DFT results

crystal & symmetry & system & functional & remark & CBM effective mass [m_e] \\
\hline
Cs₂N₃Cl & P4/mbm, No. 127 & - & PBEsol & - & 0.72 \\
CaSnTeO₆ & P312, No. 149 & +2% uniaxial strain along [1-100] & HSE06 & - & 0.41 \\
Y2SnTe4 & P-1 & P-1 order & WC & - & 0.46 \\
C₁₆H₁₁ClO & P1, No. 1 & - & TM & doubtful & 6.11 \\
BaLi4P2 & R-3m & - & PBEsol & - & 0.41 \\
rhombohedral sulfur & - & at 0.5 GPa & HLE17 & - & 1.52 \\
Sr2PdH4 & I4/mmm & - & SOGGA11 & - & 0.37 \\
Mg₂CdZnTe₄ & Cm, No. 8 & -1% uniaxial strain along [001] & HLE17 & - & 0.19 \\
MgNiC₂O₆ & R-3, No. 148 & - & PBEsol & doubtful & 3.51 \\
CsHgTlCl₆ & P312, No. 149 & - & MVS & - & 1.13 \\
C₈H₄Cr₂Te₈P₂ & Cmce, No. 64 & - & LDA+U & doubtful & 0.62 \\
SrMg5P4 & P-3m1 & - & optB86b-vdW & - & 0.50 \\
C₄H₆O₂ & Fdd2, No. 43 & at 2 GPa & r²SCAN & - & 1.59 \\
C₁₆H₈N₂ & P-1, No. 2 & at 2 GPa & HSE06+D3 & - & 1.65 \\
Sr2CdZnO2Se2 & P3m1 & on the lattice of Sr2CdZnO2S2 & PBEsol & - & 0.20 \\
AgGeSeF & P4/nmm, No. 129 & - & LDA & - & 0.58 \\
H₈P₂ClF & F-43m, No. 216 & - & r²SCAN & - & 0.77 \\
Ag₂SiSeTe₂ & Cmc2₁, No. 36 & -0.8% biaxial strain in the (100) plane & r²SCAN & - & 0.13 \\
C₆H₁₂O₂ & P-1, No. 2 & - & r2SCAN+D3(BJ) & doubtful & 4.19 \\
InScZnO4 & R3m & +2% biaxial strain in the (0001) plane, other dimensions held & PBEsol & - & 0.25 \\
CsScMgF₆ & P312, No. 149 & - & r²SCAN & - & 2.90 \\
Na₂H₄GaO₄Cl & P4/nmm, No. 129 & - & EV93 & - & 0.48 \\
C₄H₉NSe₃ & P2₁2₁2₁, No. 19 & - & HSE06+D3 & - & 1.55 \\
Mg₃ZnIn₂P₂N₈ & P1, No. 1 & on the lattice of Mg3ZnGa2P2N8 & r²SCAN & - & 0.33 \\